Simulation summary

polar orthorhombic (Pca21) HfO₂ with Ti on 6.25% of the cation sites, ε = +1% (biaxial), (111) film, Hf₃₀Ti₂O₆₄ SQS supercell, uniform P reversal, spacer and polar layers trading places | r2SCAN meta-GGA (remark: the same calculation in r2SCAN+rVV10 missed its lab check; real films switch at far lower fields) | intrinsic coercive field from the path's steepest slope (forward): 8.5 MV/cm | intrinsic coercive field from the path's steepest slope (backward): 8.5 MV/cm
Pca21-phase Hf₀.₅Zr₀.₅O₂ with yttrium on 6.25% of its cation sites, 1.56% of its O sites vacant to compensate and a further 3.12% vacant without compensation, fully relaxed, one Hf₁₅Zr₁₅Y₂O₆₁ SQS, uniform switching through the tetragonal P4_2/nmc structure | r2SCAN meta-GGA (remark: the same calculation in r2SCAN+rVV10 missed its lab check; real films switch at far lower fields) | intrinsic coercive field from the path's steepest slope (forward): 8.7 MV/cm | intrinsic coercive field from the path's steepest slope (backward): 7.2 MV/cm